Crystal; Functional; Remark; Result
tetragonal bilayer strontium ruthenate; r2SCAN; the magnetic order is undecided; net moment 0.34 μB/atom
B1 lanthanum antimonide; r2SCAN; -; "shear modulus 33 GPa; Young's modulus 82 GPa"